First-principles data

## F-43m ZnTe host with arsenic incorporated at 1.56% of the tellurium lattice positions (2.8×10²⁰ cm⁻³), neutral dopants in a periodic supercell, lattice constants fixed at the undoped r2SCAN+rVV10 values, without SOC
LAK on r2SCAN geometries results
remark: not checked against measurements
hole–dopant scattering potential (rms matrix element × cell volume) for states 0.45 Å⁻¹ apart and 0.14 eV from the band edge: 30 eV Å³

## InAlP2 (P-4m2) with 6.25% of the P sites occupied by C (1.4×10²¹ cm⁻³), ordered alloy supercell, periodic charge-neutral doping, pristine r2SCAN lattice constants, SOC not included
TASK on r2SCAN geometries results
remark: not checked against measurements
hole–dopant scattering potential (rms matrix element × cell volume) for states 0.78 Å⁻¹ apart and 0.21 eV from the band edge: 3 eV Å³

## F-43m AlAs host with carbon incorporated at 3.12% of the arsenic lattice positions (6.8×10²⁰ cm⁻³), neutral dopants arranged periodically, fixed undoped r2SCAN cell, without spin-orbit interaction
LAK on r2SCAN geometries results
remark: not checked against measurements
hole–dopant scattering potential (rms matrix element × cell volume) for states 0.55 Å⁻¹ apart and 0.17 eV from the band edge: 55 eV Å³

## P-doped γ-InSe (space group R3m), 6.25% P on the Se sublattice, 1.1×10²¹ cm⁻³, layered bulk, q = 0 dopants in a periodic supercell, site adjacent to 3 In on the −z side of its layer, cell fixed at the host r2SCAN+rVV10 lattice, dopant site 3m, spin-orbit coupling not included
LAK on r2SCAN+rVV10 geometries results
remark: not checked against measurements; another form is close in energy, and other methods may prefer it
hole–dopant scattering potential (rms matrix element × cell volume) for states 0.37 Å⁻¹ apart and 0.61 eV from the band edge: 220 eV Å³